DFT-r2SCAN predicts that CoRhS$_4$ in P2$_1$/c has a mass density of 5.34 g cm⁻³, a signed distance to the hull of all other phases (positive above) of 6 meV/atom, a cohesion energy of 4.18 eV atom⁻¹ and a total density of states (TDOS) at E$_F$ of 0.23 per eV per atom.
DFT-HSE06 predicts that orthorhombic Hf₂AgN in Cmcm, orthorhombic has a mass density of 12.61 g cm⁻³ and a signed distance to the hull of all other phases (positive above) of 30 meV/atom.
DFT-r2SCAN gives Cu3Sc3Te8 in R-3m a mass density of 5.76 g cm⁻³, a signed distance to the hull of all other phases (positive above) of 90 meV/atom, a cohesion energy of 3.72 eV atom⁻¹ and a total density of states (TDOS) at E$_F$ of 0.50 per eV per atom.
DFT-r2SCAN predicts that TmCoSi$_2$ in Cmcm has a mass density of 7.56 g cm⁻³, a signed distance to the hull of all other phases (positive above) of 6 meV/atom and a total density of states (TDOS) at E$_F$ of 0.42 per eV per atom.
DFT-r2SCAN gives Er3Tl in Pnma a mass density of 9.76 g cm⁻³, a signed distance to the hull of all other phases (positive above) of 86 meV/atom and a total density of states (TDOS) at E$_F$ of 0.57 per eV per atom.
DFT-r2SCAN gives ScTi4S8 in R-3m a mass density of 3.32 g cm⁻³, a signed distance to the hull of all other phases (positive above) of 7 meV/atom, a cohesion energy of 5.26 eV atom⁻¹ and a total density of states (TDOS) at E$_F$ of 0.49 per eV per atom.
As measured, Tl2SnAs2S6 (P-3) has a density of 5.24 g/cm³ (erniggliite, X-ray density). r²SCAN+rVV10 predicts that erniggliite (Tl$_2$SnAs$_2$S$_6$) has a mass density of 5.22 g cm⁻³, a signed distance to the hull of all other phases (positive above) of -18 meV/atom and a cohesion energy of 3.36 eV atom⁻¹.
DFT-r2SCAN gives Ca$_2$ZrO$_4$ in Pbca a mass density of 4.01 g cm⁻³, a signed distance to the hull of all other phases (positive above) of 43 meV/atom and a cohesion energy of 6.48 eV atom⁻¹.
DFT-r2SCAN gives Ag$_3$SiS$_4$ in I$\bar{4}$2m a mass density of 4.59 g cm⁻³, a signed distance to the hull of all other phases (positive above) of 29 meV/atom, a cohesion energy of 3.48 eV atom⁻¹ and a total density of states (TDOS) at E$_F$ of 0.90 per eV per atom.
r²SCAN+rVV10 predicts that Sr4Cu3Si in P-6m2 has a mass density of 3.83 g cm⁻³, a signed distance to the hull of all other phases (positive above) of 9 meV/atom, a cohesion energy of 3.32 eV atom⁻¹ and a total density of states (TDOS) at E$_F$ of 0.58 per eV per atom.
DFT-r2SCAN predicts that CdHfO3 in R-3 has a mass density of 8.57 g cm⁻³, a signed distance to the hull of all other phases (positive above) of 25 meV/atom and a cohesion energy of 5.95 eV atom⁻¹.
r²SCAN+rVV10 predicts that Ba$_2$MgS$_3$ in Pnma has a mass density of 3.99 g cm⁻³, a signed distance to the hull of all other phases (positive above) of 0 meV/atom and a cohesion energy of 4.78 eV atom⁻¹.
Experimentally, NbAs (I41md) has a density of 7.93 g/cm³ (tetragonal). DFT-r2SCAN gives niobium monoarsenide (NbAs) in I4$_1$md a mass density of 7.92 g cm⁻³, a signed distance to the hull of all other phases (positive above) of -107 meV/atom, a cohesion energy of 5.44 eV atom⁻¹ and a total density of states (TDOS) at E$_F$ of 0.06 per eV per atom.
DFT-r2SCAN predicts that Ag$_2$CuAsSe$_4$ in I$\bar{4}$ has a mass density of 5.72 g cm⁻³, a signed distance to the hull of all other phases (positive above) of 20 meV/atom and a cohesion energy of 2.96 eV atom⁻¹.
r²SCAN+rVV10 gives Th$_3$Au in Cmcm a mass density of 12.68 g cm⁻³, a signed distance to the hull of all other phases (positive above) of 18 meV/atom, a cohesion energy of 6.03 eV atom⁻¹ and a total density of states (TDOS) at E$_F$ of 1.01 per eV per atom.
r²SCAN+U gives 3R-CuRhO$_2$ a mass density of 7.02 g cm⁻³ and a signed distance to the hull of all other phases (positive above) of -50 meV/atom.
DFT-r2SCAN gives BeCdSi$_2$P$_4$ in I$\bar{4}$ a mass density of 3.31 g cm⁻³, a signed distance to the hull of all other phases (positive above) of 47 meV/atom and a cohesion energy of 3.80 eV atom⁻¹.
r²SCAN+D4 gives Ta$_3$Te$_2$ in I4/mmm a mass density of 11.72 g cm⁻³ and a total density of states (TDOS) at E$_F$ of 0.46 per eV per atom.
DFT-r2SCAN gives MnVO4 in Cmcm a mass density of 4.04 g cm⁻³, a signed distance to the hull of all other phases (positive above) of 37 meV/atom and a cohesion energy of 5.52 eV atom⁻¹.
r²SCAN+rVV10 predicts that SrLa$_2$Te$_3$ in P$\bar{3}$m1 has a mass density of 5.94 g cm⁻³, a signed distance to the hull of all other phases (positive above) of 15 meV/atom, a cohesion energy of 4.86 eV atom⁻¹ and a total density of states (TDOS) at E$_F$ of 0.43 per eV per atom.
Measurements on SrCdBi2 (I4/mmm) find a density of 8.35 g/cm³ (SrZnBi2 type, single crystal, X-ray density, X-ray diffraction). DFT-r2SCAN predicts that SrCdBi2 in I4/mmm has a mass density of 8.07 g cm⁻³, a signed distance to the hull of all other phases (positive above) of -4 meV/atom, a cohesion energy of 2.44 eV atom⁻¹ and a total density of states (TDOS) at E$_F$ of 0.21 per eV per atom.
DFT-r2SCAN predicts that Na$_2$Ga$_2$Ge in Cmcm has a mass density of 3.66 g cm⁻³, a signed distance to the hull of all other phases (positive above) of 81 meV/atom, a cohesion energy of 2.48 eV atom⁻¹ and a total density of states (TDOS) at E$_F$ of 0.33 per eV per atom.
vdW-DF3-opt2 predicts that Nb2Te in P4/nmm has a mass density of 8.12 g cm⁻³, a signed distance to the hull of all other phases (positive above) of 8 meV/atom and a total density of states (TDOS) at E$_F$ of 0.83 per eV per atom.
DFT-r2SCAN gives HfTa$_5$Nb$_6$ in Immm a mass density of 12.39 g cm⁻³, a signed distance to the hull of all other phases (positive above) of 34 meV/atom, a cohesion energy of 7.00 eV atom⁻¹ and a total density of states (TDOS) at E$_F$ of 1.39 per eV per atom.